Simulation summary

the reaction RhH(PF3)4* → RhH(PF3)3* + PF3* on Rh(111) precovered with 5.7 CO per nm², 1.57 nm² cell by optB88-vdW//rev-vdW-DF2 (remark: the same calculation in rev-vdW-DF2 missed its lab check on clean surfaces' barriers) => forward barrier Ea,fwd, referenced to the adsorbed reactant 0.06 eV
OCCH2CO* dissociation into CH2CO* and CO* on Ir(100) by rev-vdW-DF2 (remark: this method missed its lab check) => forward barrier Ea,fwd, referenced to the adsorbed reactant 0.57 eV